- reaction Ir(CH2CHCHCH2)(Cp)* → Ir(cyclo[CCHCHCHCH])(CH2CHCHCH2)* + H* on Ir(211) precovered with 7.7 CO per nm², 1.82 nm² surface supercell: r²SCAN+rVV10//rev-vdW-DF2 (remark: the same calculation in rev-vdW-DF2 missed its lab check on clean surfaces' barriers) activation barrier from the adsorbed reactant 1.08 eV, energy of the transition state relative to the gas-phase reactant -2.37 eV, energy of the transition state less that on the clean surface, both relative to the gas 2.44 eV
- dissociation of adsorbed MoO₂Cl₂ into adsorbed MoOCl₂ and O on CO-precovered Mo(321) (7.2 CO per nm²), 1.11 nm² surface supercell: optB88-vdW//rev-vdW-DF2 (remark: the same calculation in rev-vdW-DF2 missed its lab check on clean surfaces' barriers; the layer rearranges into a higher form than its reference, and a lower one may exist; it may split as it lands) activation barrier from the adsorbed reactant 0.48 eV
- SiCl₄(ads) → SiCl₃(ads) + Cl(ads) on Si-terminated tetragonal WSi₂(112), CO-precovered at 9.6 nm⁻², 1.24 nm² surface supercell: rev-vdW-DF2 (remark: this method missed its lab check on clean surfaces' barriers; the surface itself rearranges; the layer rearranges into a lower form than its reference; the layer has a lower arrangement that the search missed; the barrier may be too high, as the path starts above the reactants' lowest state; counts from the reactant's rearranged layer; the top may be too high, as its layer is in a higher form than the reactant's; the search may have missed a lower arrangement of the layer; may include a further rebuilding of the surface; the layer is metastable; the barrier may be too low, as DFT didn't follow the whole path) activation barrier from the adsorbed reactant 1.72 eV
- reaction tmm* → CH2CCH2* + CH2* on Hf/N-terminated HfN(100), tmm: trimethylenemethane: optB88-vdW//rev-vdW-DF2 (remark: the same calculation in rev-vdW-DF2 missed its lab check) activation barrier from the adsorbed reactant 2.05 eV
- reaction Al(CH3)* → Al* + CH3* on Al/Ni-terminated NiAl(110) precovered with 5.3 Al(CH3) per nm², 0.94 nm² surface supercell: RPBE//rev-vdW-DF2 activation barrier from the adsorbed reactant 2.11 eV, reverse activation barrier from the separately adsorbed products 0.58 eV, energy of the transition state less that on the clean surface, both relative to the gas 0.53 eV
- the reaction SiH2Br* → SiH2* + Br* on Si-terminated Mo5Si3(110): r²SCAN+rVV10//rev-vdW-DF2 (remark: the same calculation in rev-vdW-DF2 missed its lab check) activation barrier from the adsorbed reactant 0.79 eV
- reaction chd* → cyclo[CH2CHCHCHCHCH]* + H* on Ru(0001) precovered with 1.3 dmbd per nm², 1.59 nm² cell, chd: 1,3-cyclohexadiene, dmbd: 2,3-dimethylbutadiene: r²SCAN+rVV10//rev-vdW-DF2 (remark: the same calculation in rev-vdW-DF2 missed its lab check on clean surfaces' barriers) activation barrier from the adsorbed reactant 0.01 eV
- reaction cyclo[CH2CHCHCHCHCH]* → C6H6* + H* on Al/Ru-terminated RuAl(110): rev-vdW-DF2 (remark: this method missed its lab check) activation barrier from the adsorbed reactant 0.63 eV
- dissociation of adsorbed HCHO into adsorbed CH₂ and O on CH₂CHCH₂-precovered Rh(111) (3.0 CH₂CHCH₂ per nm²), 1.01 nm² surface supercell: RPBE//rev-vdW-DF2 activation barrier from the adsorbed reactant 1.16 eV, reverse activation barrier from the separately adsorbed products 1.17 eV, energy of the transition state less that on the clean surface, both relative to the gas 0.35 eV
- the reaction SiBrCl3* → SiCl3* + Br* on Si-terminated HfSi(210) (axes b < c < a): optB88-vdW//rev-vdW-DF2 (remark: the same calculation in rev-vdW-DF2 missed its lab check; the path may rise further; only an estimate, as no saddle converged) activation barrier from the adsorbed reactant 0.16 eV, energy of the transition state relative to the gas-phase reactant -0.68 eV
- elimination of one CH₃CH(CH₂)CH₃ ligand from surface-bound Al(CH₃CH(CH₂)CH₃)2(cyclopentadienyl), leaving Al(CH₃CH(CH₂)CH₃)(cyclopentadienyl)* and CH₃CH(CH₂)CH₃* on the Al-terminated (101̄1) face of Ni₂Al₃: rev-vdW-DF2 (remark: this method missed its lab check; an adsorbate's ring lies on the surface, and has nearly left its metal) activation barrier from the adsorbed reactant 0.41 eV
- CH₃CCHCCH₂* → CH₂CCH* + CH₃C* on the Al/Cu-terminated θ-CuAl₂(101) surface: r²SCAN+rVV10//rev-vdW-DF2 (remark: the same calculation in rev-vdW-DF2 missed its lab check; the surface itself rearranges; a much lower path may exist) activation barrier from the adsorbed reactant 1.83 eV
- the reaction Si(CH3)3* → Si(CH3)2* + CH3* on Co(0001): RPBE//rev-vdW-DF2 activation barrier from the adsorbed reactant 0.61 eV
- surface reaction Al(CH₃)₂ClI* → Al(CH₃)₂I* + Cl* over η2-CuAl(001) (Al/Cu termination, b < c < a setting): optB88-vdW//rev-vdW-DF2 (remark: the same calculation in rev-vdW-DF2 missed its lab check) activation barrier from the adsorbed reactant 0.65 eV
- dissociation of adsorbed CH₃C(CH₂)NCH₂ into adsorbed CH₃C(CH₂)NCH and H on Ni/Si-terminated NiSi(010) (b < a < c setting): rev-vdW-DF2 (remark: this method missed its lab check) activation barrier from the adsorbed reactant 1.48 eV, energy of the transition state relative to the gas-phase reactant -1.99 eV
- CH₃CH(CH₃)OH(ads) → CH₃CH(CH₃)O(ads) + H(ads) on the Pt(111) surface: optB88-vdW//rev-vdW-DF2 (remark: the same calculation in rev-vdW-DF2 missed its lab check) activation barrier from the adsorbed reactant 0.86 eV, energy of the transition state relative to the gas-phase reactant 0.04 eV
- transfer of CH₃ from adsorbed Si(CH₃)₂(OC(CH₃)(CHC(CH₃)(O))) to the Cu(111) surface to leave adsorbed Si(CH₃)(OC(CH₃)(CHC(CH₃)(O))): rev-vdW-DF2 (remark: this method missed its lab check) activation barrier from the adsorbed reactant 1.18 eV
- reaction I2* → 2 I* on Si-terminated MnP-type RhSi(011) (axes b < a < c) precovered with 8.8 Cl per nm², 1.58 nm² surface supercell: r²SCAN+rVV10//rev-vdW-DF2 (remark: the same calculation in rev-vdW-DF2 missed its lab check on clean surfaces' barriers; the saddle has no imaginary mode on a rigid slab) activation barrier from the adsorbed reactant 0.57 eV, reverse activation barrier from the separately adsorbed products 2.03 eV
- CH₃C(CH₂)O(ads) → CH₃C(CH)O(ads) + H(ads) on the W(110) surface: r²SCAN+rVV10//rev-vdW-DF2 (remark: the same calculation in rev-vdW-DF2 missed its lab check) activation barrier from the adsorbed reactant 0.41 eV
- reaction SiIN(C(CH3)(NCH3))(CH3)* → Me-amd* + SiI* on Sc/Si-terminated ScSi(010) (axes c < a < b), Me-amd: N,N'-dimethylacetamidinate: rev-vdW-DF2 (remark: this method missed its lab check; the path may rise further; the barrier may be far too high, as the path may not begin at the reactant's lowest pose; only an estimate, as no saddle converged; further bonds break past the saddle) activation barrier from the adsorbed reactant 1.15 eV
- reaction CoCp(CO)2* → Co(CO)2* + (Cp)* on Si-terminated CoSi2(111) precovered with 16.1 Si per nm², 1.49 nm² surface supercell: r²SCAN+rVV10//rev-vdW-DF2 (remark: the same calculation in rev-vdW-DF2 missed its lab check on clean surfaces' barriers; DFT didn't follow the whole path) activation barrier from the adsorbed reactant 0.47 eV, energy of the transition state relative to the gas-phase reactant -0.63 eV
- reaction CH4* → CH3* + H* on Si-terminated PtSi(011) (axes b < a < c) precovered with 3.8 CH3 per nm², 1.58 nm² surface supercell: optB88-vdW//rev-vdW-DF2 (remark: the same calculation in rev-vdW-DF2 missed its lab check on clean surfaces' barriers) activation barrier from the adsorbed reactant 1.54 eV, reverse activation barrier from the separately adsorbed products 2.42 eV, energy of the transition state relative to the gas-phase reactant 1.31 eV, energy of the transition state less that on the clean surface, both relative to the gas 0.13 eV
- dissociation of adsorbed SiH₂Cl₂ into adsorbed SiH₂Cl and adsorbed Cl on Ni-terminated δ-Ni₂Si(100), axes ordered b < a < c, at a CO precoverage of 5.7 nm⁻², 1.05 nm² surface supercell: optB88-vdW//rev-vdW-DF2 (remark: the same calculation in rev-vdW-DF2 missed its lab check on clean surfaces' barriers; the layer rearranges into a higher form than its reference, and a lower one may exist; an adsorbed state may be short-lived; the barrier may be too high, as the path starts above the reactants' lowest state; the saddle has no imaginary mode on a rigid slab; the barrier may be too low, as DFT didn't follow the whole path) activation barrier from the adsorbed reactant 0.90 eV
- reaction AlH3(N(CH3)3)* → AlH3* + N(CH3)3* on Al/Co-terminated CoAl(110) precovered with 14.3 Al per nm², 0.91 nm² surface supercell: rev-vdW-DF2 (remark: this method missed its lab check on clean surfaces' barriers) activation barrier from the adsorbed reactant 0.72 eV, energy of the transition state relative to the gas-phase reactant -1.00 eV